DFT results

* complex of hydrogen with silicon-site phosphorus close to where SiO2 meets (001)-oriented Si, z = 3.7 Å into Si, with z = 0 at interface 1: HISS (remark: one site in one model; a metastable level in HSE06; its depth differs with its charge; the same calculation in HSE06 missed its lab check) transition level above valence band of Si (+2/+1) 0.37 eV, transition level above valence band of Si (+1/0) 0.41 eV
* O_i near the interfaces of HfO2 with a SiO2 interlayer on Si(110), 0.7 Å into the amorphous SiO2 from interface 3, the second interface of SiO2 with HfO2, bonded to 1 Hf + 1 O at charge 0, bonded to 3 Hf at charge -2: DFT (r2SCAN) (remark: one site in one model; one charge is only metastable; a lower state of another sort isn't counted; the same calculation in HSE06 missed its lab check) transition level above valence band of Si (0/-1) -1.58 eV